1. Cu₅Ge [R32]: PET-OMat-S (machine-learned potential) volume 12.4 Å³/atom
2. FeNaP [P4/nmm], at 1.5 GPa: OFR2 volume 15.1 Å³/atom
3. BiNaS₂ [P4/mmm]: PBEsol+D3(BJ) (remark: doubtful: it includes the strain energy of another functional's geometry) energy relative to the I41/amd order 68.95 meV/atom
4. Cu₇Rh [Fm3̄m], (001) biaxial strain, ε = +1%: PBEsol calculated band gap 0.00 eV
5. NiSmSi [I4₁md]: MACE-MPA-0 (machine-learned potential) shear modulus (Hill average) 33.90 GPa, Young's modulus (Hill average) 90.82 GPa, elastic constant C11 128.1 GPa, elastic constant C12 66.66 GPa, elastic constant C13 80.08 GPa, elastic constant C33 142.6 GPa
6. C8H10ClN3O [P-1], at 1.5 GPa: DD-RSH-CAM calculated smallest direct gap 5.085 eV
7. SbAs₃Se₆ [P2₁/m], uniaxial strain ∥ [100]: -1.6%: rev-vdW-DF2 calculated smallest direct gap 0.590 eV
8. Ta2SC [P63/mmc]: PET-MAD-S 1.6 (machine-learned potential) elastic constant C44 118.4 GPa, Poisson's ratio (Hill average) 0.275, longitudinal speed of sound in a polycrystal 5.151 km/s, transverse speed of sound in a polycrystal 2.868 km/s, elastic Debye temperature 397.8 K
9. PdIr₄Sc₅ [P4/mmm]: MACE-MPA-0 (machine-learned potential) volume 17.0 Å³/atom
10. HfAl₂ZnN₄ [Pm]: MACE-MPA-0+D3(BJ) (machine-learned potential) lowest optical phonon at the zone centre (negative if imaginary) 108.1 cm⁻¹
11. ordered PbSn₀.₅Si₀.₅As₂ [I4̄2m]: r²SCAN volume 30.1 Å³/atom
12. ordered NaAl₀.₅Ga₀.₅S₀.₅Se₁.₅ [P1]: HSE06 density 3.338 g/cm³, mean distance to the nearest neighbour 2.445 Å, lattice constant a 6.479 Å, lattice constant b 6.621 Å, lattice constant c 6.609 Å, mean distance from the Na site to its 4 nearest neighbours 2.875 Å